Calculated properties

At the HSE06 + Boltzmann transport with a constant relaxation time level, trinickel boride (Pnma, No. 62) (r2SCAN structure, axes c < a < b) (remark: the same calculation in r2SCAN missed its lab check on Hall coefficients for a constant mean free path; a component's sign depends on the scattering that is assumed) shows an ordinary Hall coefficient for B ∥ a and ωcτ ≪ 1 at 295 K (RH < 0 for electrons) of 0.047 ×10⁻¹⁰ m³/C, an ordinary Hall effect (OHE) coefficient in a weak b-axis magnetic field at 295 K (negative for electrons) of -0.466 ×10⁻¹⁰ m³/C, an ordinary part of the weak-field Hall coefficient at 295 K for H//c (RH < 0 if electron-like) of -2.07 ×10⁻¹⁰ m³/C and an ordinary Hall coefficient R0 in the weak-field limit at 295 K, averaged over directions (negative for electron-like carriers) of -0.830 ×10⁻¹⁰ m³/C.
At the PBEsol + Boltzmann transport with a constant mean free path level, LuPtAs (P63/mmc) (r2SCAN structure) (remark: the same calculation in r2SCAN missed its lab check; so anisotropic that a polycrystal's value can lie far from the mean) shows an ordinary Hall coefficient for B ∥ a and ωcτ ≪ 1 at 295 K (RH < 0 for electrons) of -3.78 ×10⁻¹⁰ m³/C, an ordinary part of the weak-field Hall coefficient at 295 K for H//c (RH < 0 if electron-like) of 23.5 ×10⁻¹⁰ m³/C and an ordinary Hall coefficient R0 in the weak-field limit at 295 K, averaged over directions (negative for electron-like carriers) of 5.31 ×10⁻¹⁰ m³/C.
At the r2SCAN + spin-orbit coupling + Boltzmann transport with a constant mean free path level, ZrGeTe (P4/nmm, No. 129) (r2SCAN structure) (remark: the same calculation in r2SCAN missed its lab check; so anisotropic that a polycrystal's value can lie far from the mean) shows an ordinary Hall coefficient for B ∥ a and ωcτ ≪ 1 at 295 K (RH < 0 for electrons) of -21.6 ×10⁻¹⁰ m³/C, an ordinary part of the weak-field Hall coefficient at 295 K for H//c (RH < 0 if electron-like) of 1.81 ×10⁻¹⁰ m³/C and an ordinary Hall coefficient R0 in the weak-field limit at 295 K, averaged over directions (negative for electron-like carriers) of -13.8 ×10⁻¹⁰ m³/C.
According to HSE06 + Boltzmann transport with a constant mean free path, NiPd2Te2 (Ibam, No. 72) (r2SCAN structure, axes c < a < b) (remark: the same calculation in r2SCAN missed its lab check; the mean Hall coefficient's sign depends on the scattering that is assumed) has an ordinary Hall coefficient for B ∥ a and ωcτ ≪ 1 at 295 K (RH < 0 for electrons) of -0.259 ×10⁻¹⁰ m³/C, an ordinary Hall effect (OHE) coefficient in a weak b-axis magnetic field at 295 K (negative for electrons) of -4.05 ×10⁻¹⁰ m³/C, an ordinary part of the weak-field Hall coefficient at 295 K for H//c (RH < 0 if electron-like) of -0.338 ×10⁻¹⁰ m³/C and an ordinary Hall coefficient R0 in the weak-field limit at 295 K, averaged over directions (negative for electron-like carriers) of -1.55 ×10⁻¹⁰ m³/C.